Simulation summary

Formula, Symmetry, Case, Functional, Remark, (+/0) CTL above the VBM [eV], (+/0) CTL below the CBM [eV]
HfZrO4, Pc, "H_i–Y_Zr, M_tot = 1 μ_B at q = +1, M_tot = 0 μ_B at q = 0, metastable state at q = 0", r²SCAN, the same atoms are lower as another defect; one charge would lose its carrier to a band; the host itself traps this carrier about as well; this method missed its lab check, -0.07, 4.53